First-principles data

Calculations on Bi2Sb4Te3 (P-3m1) with r2SCAN+rVV10 yield a density ρ of 7.17 g/cc, an energy relative to competing phases of 12 meV/atom, an E_coh of 2.76 eV atom⁻¹ and a N(EF) of 0.04 per eV per atom. With r2SCAN+rVV10, we obtain for GeBN₂Cl (P2₁, #4) a density ρ of 2.85 g/cc, an energy relative to competing phases of 93 meV/atom and an E_coh of 5.10 eV atom⁻¹. With r²SCAN, we obtain for La₂ScNiPt₂C₄ (Pm, #6) a density ρ of 8.33 g/cc and an energy relative to competing phases of 102 meV/atom. With r²SCAN, we obtain for MgTcO₃ (R3̄, #148) a density ρ of 5.29 g/cc, an energy relative to competing phases of 13 meV/atom and an E_coh of 5.48 eV atom⁻¹. Calculations on Ba₂Ni₂PdO₅ (I4̄m2, #119) with r²SCAN yield a density ρ of 6.15 g/cc, an energy relative to competing phases of 176 meV/atom and an E_coh of 4.80 eV atom⁻¹. Calculations on Bi3O2Se3 (I4/mmm) with r2SCAN+D4 yield a density ρ of 8.21 g/cc and an energy relative to competing phases of 36 meV/atom. Calculations on AlWO₃ (R3̄, #148) with r²SCAN yield a density ρ of 8.92 g/cc, an energy relative to competing phases of 177 meV/atom and an E_coh of 6.45 eV atom⁻¹. With r2SCAN+rVV10, we obtain for Sc₂SbTe₃ (P3̄m1, #164) a density ρ of 5.41 g/cc, an energy relative to competing phases of 56 meV/atom, an E_coh of 4.27 eV atom⁻¹ and a N(EF) of 0.13 per eV per atom. With r²SCAN, we obtain for FeCrS₃ (R3c, #161) a density ρ of 3.99 g/cc, an energy relative to competing phases of 78 meV/atom and an E_coh of 4.13 eV atom⁻¹. Calculations on SrCe₂Se₄ (I4̄2d, #122) with r²SCAN yield a density ρ of 6.01 g/cc, an energy relative to competing phases of -15 meV/atom and an E_coh of 5.12 eV atom⁻¹. Calculations on NiIn4C2 (P-3) (no spin) with r²SCAN yield a density ρ of 6.70 g/cc, an E_coh of 4.25 eV atom⁻¹ and a N(EF) of 0.314 per eV per atom. With r²SCAN, we obtain for Cr₅B₂ (Pmmn, #59) a density ρ of 6.57 g/cc, an energy relative to competing phases of 31 meV/atom, an E_coh of 4.47 eV atom⁻¹ and a N(EF) of 0.37 per eV per atom. With r2SCAN+rVV10, we obtain for In2GaTe4Br (C2) a density ρ of 5.28 g/cc and an E_coh of 2.94 eV atom⁻¹. Calculations on CsCeMnCl₇ (P4₂/mmc, #131) with r2SCAN+U yield a density ρ of 3.25 g/cc and an energy relative to competing phases of 64 meV/atom. Calculations on VNi3P3 (P21/m) with r2SCAN+rVV10 yield a density ρ of 6.59 g/cc, an energy relative to competing phases of 121 meV/atom, an E_coh of 4.86 eV atom⁻¹ and a N(EF) of 0.21 per eV per atom. With r2SCAN+rVV10, we obtain for PdGeSb2S6 (P-1) a density ρ of 4.15 g/cc, an energy relative to competing phases of 31 meV/atom and an E_coh of 3.60 eV atom⁻¹. Calculations on FeIn2Se3S (P1) with r2SCAN+rVV10 yield a density ρ of 5.20 g/cc, an energy relative to competing phases of 15 meV/atom and an E_coh of 3.67 eV atom⁻¹. In the lab, MgNb2O6 (magnocolumbite, Pbcn) shows a density of 4.99 g/cm³. Calculations on magnesium metaniobate (P4₂/mnm, #136) (NM calculation) with r²SCAN yield a density ρ of 4.95 g/cc and an E_coh of 6.47 eV atom⁻¹. With r²SCAN, we obtain for NaBa₃Y(BO₃)₃Cl (C222₁, #20) a density ρ of 4.37 g/cc, an energy relative to competing phases of 101 meV/atom and an E_coh of 6.10 eV atom⁻¹. Calculations on LaTiAs₂ (Pbcm, #57) (NM calculation) with r2SCAN+rVV10 yield a density ρ of 5.93 g/cc, an E_coh of 5.16 eV atom⁻¹ and a N(EF) of 0.486 per eV per atom. Calculations on V₅Sn₂Sb (I4/mcm, #140) with r²SCAN yield a density ρ of 7.11 g/cc, an E_coh of 4.09 eV atom⁻¹ and a N(EF) of 0.344 per eV per atom. With r²SCAN, we obtain for TeO₂F₂ (I4₁md, #109) a density ρ of 5.39 g/cc, an energy relative to competing phases of 9 meV/atom and an E_coh of 3.45 eV atom⁻¹. With r²SCAN, we obtain for Mo2Mn3Si (P63/mmc) a density ρ of 8.22 g/cc, an energy relative to competing phases of 47 meV/atom, an E_coh of 4.42 eV atom⁻¹ and a N(EF) of 0.75 per eV per atom. Calculations on PtSnO4 (P2/m) with r²SCAN yield a density ρ of 9.10 g/cc, an energy relative to competing phases of 27 meV/atom and an E_coh of 4.60 eV atom⁻¹. With r²SCAN, we obtain for BaV₃NS₄ (C2/m, #12) a density ρ of 4.20 g/cc, an energy relative to competing phases of 73 meV/atom, an E_coh of 5.11 eV atom⁻¹ and a N(EF) of 0.10 per eV per atom. With r2SCAN+rVV10, we obtain for ScSbF₆ (P2₁, #4) a density ρ of 3.80 g/cc, an energy relative to competing phases of 27 meV/atom and an E_coh of 4.91 eV atom⁻¹. Calculations on CuIn₂Si₂N₅ (Cmc2₁, #36) with r2SCAN+rVV10 yield a density ρ of 5.66 g/cc, an energy relative to competing phases of 58 meV/atom and an E_coh of 4.93 eV atom⁻¹. Calculations on NdSc(BH₄)₆ (Fm3̄, #202) with r2SCANh yield a density ρ of 1.43 g/cc and an energy relative to competing phases of -1 meV/atom. Calculations on Pd2C (R-3m) with r²SCAN yield a density ρ of 10.45 g/cc, an energy relative to competing phases of 241 meV/atom, an E_coh of 5.03 eV atom⁻¹ and a N(EF) of 0.85 per eV per atom. Calculations on MnCr₂VTe₆ (P3̄1c, #163) with r²SCAN yield a density ρ of 6.23 g/cc, an energy relative to competing phases of 23 meV/atom, an E_coh of 3.35 eV atom⁻¹ and a N(EF) of 0.32 per eV per atom. With r2SCAN+rVV10, we obtain for ZnGa₂HfS₆ (P1̄, #2) a density ρ of 4.56 g/cc, an energy relative to competing phases of 47 meV/atom and an E_coh of 4.41 eV atom⁻¹. Calculations on CoPt₂IrTe₆ (P3̄1m, #162) with r2SCAN+rVV10 yield a density ρ of 9.94 g/cc, an energy relative to competing phases of 200 meV/atom, an E_coh of 4.16 eV atom⁻¹ and a N(EF) of 0.56 per eV per atom.